Simulation summary

r2SCAN run on amorphous oxide with a metal composition of In:Ga:Zn = 1:2:1, Ga atom (bonded to 5 O; to 4 O without the defect; 2.59 Å from the defect) at interstitial H (charge -1; as a hydroxyl; nearest metals Ga at 2.3 Å, In at 2.4 Å, Ga at 2.6 Å, Zn at 2.6 Å and In at 2.6 Å) (remark: not checked against measurements; a learned potential made the glass; metals trap two of the electrons, and in HSE06 such forms are almost never as stable as charge +1; includes a lasting rearrangement of the glass; without the cell's charged background, about 0.2 eV higher per unit of positive charge; with the core hole its sign may differ) finished: initial-state Ga 1s binding energy relative to the average for gallium in the defect-free film = 0.12 eV, initial-state contribution to the Ga 1s binding energy shift, referenced to the same atom with no defect present = 0.12 eV
transition-state theory on optB88-vdW//r²SCAN+rVV10 run on amorphous SiO2 with 4.1 Si-CH3 per nm², reaction RuO4 → RuO4 (which only trades O with the surface, and is left with no bond to it), 1.45 nm² cell, gas at 10 Pa (remark: r2SCAN+rVV10 missed its lab check on sticking probabilities; a lower path may exist; a lower, reacted state exists; a product has no bond to the surface, and might desorb; may include the release of crowding strain; one patch of a glass that a learned potential made; other bonds change too; the saddle may be that of another motion; the slab may have a lower form; with estimated vibrations) finished: log10(r_net / s⁻¹) per site at 150 °C, competing reactions neglected = -22.1, log10(r_net / s⁻¹) per site at 250 °C, competing reactions neglected = -17.8, log10(r_net / s⁻¹) per site at 350 °C, competing reactions neglected = -14.9, log10(r_net / s⁻¹) per site at 450 °C, competing reactions neglected = -12.8
r²SCAN on r²SCAN+rVV10 geometries run on M-phase (P21/c) HfO₂ (100) film with 6 layers of metal ions and vacuum on both sides, 27 Å² surface cell, 1 HCl added to each of the top and bottom faces (remark: not checked against measurements; sensitive to the arrangement of H) finished: absolute vacuum-level difference between the two surfaces = 0.01 eV
PBE0-D3(BJ)/SMD//B3LYP-D4 run on wet-etch step in which aqueous HF₂⁻ breaks the Ge-Si bond of Ge(OSiH₃)₂(SiH₃)-SiH₃ (cluster model for SiGe with native oxide on top), 3 additional explicit water molecules, 1 M etchant, associative pathway, not the lowest path found (remark: this method missed its lab check; rough, as a constrained structure stands in for a saddle; ωB97M-V's barriers for Ge and SiGe are far above those from measured etch rates) finished: effective activation Gibbs energy at 25 °C (maximum rise above the lowest preceding minimum, reactants included) = 157.3 kJ mol⁻¹
PBE0-D3(BJ)//ωB97X-D3(BJ) run on electron-induced cleavage of a free Ti(SiH₃)₄ molecule into neutral Ti(SiH₃)₃, the SiH₃⁺ fragment ion and 2 outgoing electrons (remark: not checked against measurements) finished: thermochemical threshold at 0 K = 9.87 eV
r2SCAN run on melt-quenched amorphous InGaZnO₄ (quench rate 270 K/ps), O atom (bonded to 1 In, 2 Ga and 1 Zn; 2.96 Å from the defect) at interstitial H (charge -1; as H on metal; nearest metals Zn at 1.7 Å, In at 1.9 Å, Zn at 2.6 Å, Ga at 2.8 Å and Ga at 3.0 Å) (remark: such values missed their lab check; a learned potential made the glass; usually not the lowest form at this charge) finished: ¹⁷O quadrupole coupling constant (C_Q) = 2.56 MHz, EFG asymmetry parameter η = 0.67
HSE06 ΔSCF on r²SCAN+rVV10 geometries run on AlN(0001), with NH2 on three in four of the top Al atoms and NH3 on the rest, Cl atom (bonded to Mo; one of 2 alike) of intact adsorbed MoO2Cl2, coverage 1.00 per nm² (remark: its lab check passed, but had no case like this; the slab has an unscreened polarization field; the slab's own field lowers the top's lines by roughly 0.55 eV against the substrate's; less sure, as electrons probably drifted into a level that the hole pulls down) finished: Cl 2p3/2 BE (vs. E_vac of the adsorbate-free surface, one-point calibration to experiment) = 202.95 eV
HSE06 on r²SCAN+rVV10 geometries run on GaN:Lu (16.7 cat%), layered hexagonal structure with the layers fixed flat, epitaxially strained to the (0001) plane of the wurtzite phase at +1% biaxial strain, single Ga₄₀Lu₈N₄₈ SQS (remark: this method missed its lab check) finished: calculated energy gap (counting any defect levels) = 2.76 eV
r²SCAN+rVV10 run on α-AlF3(11-20), reaction AlCl* + F* + HCl(g) → AlCl2* + HF(g) at a top Al atom (originally bonded to 5 F), 1.39 nm² cell (remark: not checked against measurements; a state may be metastable) finished: reaction energy ΔE for taking up the ligand = 0.78 eV
PBE0-D3(BJ) run on gas-phase reaction GeCl4(CO) → GeCl4 + CO (remark: not checked against measurements; a ligand is only loosely held) finished: bond strength as the dissociation enthalpy at T = 298 K = 3.0 kJ mol⁻¹, ΔrS(298 K, 1 bar) = 81 J/(mol K)
PBEsol run on SrTiO₃–SrZrO₃ perovskite superlattice with (110) orientation, alternating 1 and 1 cation planes, zero stress (remark: not checked against measurements) finished: E − 0.5 E(perovskite SrTiO₃) − 0.5 E(perovskite SrZrO₃) = 89.2 meV per formula unit
r2SCAN run on Σ31 (651)[-111] symmetric tilt grain boundary in bcc Nb (remark: not checked against measurements) finished: W_sep (perfect crystal, cleaved on the boundary planes) = 4.68 J m⁻²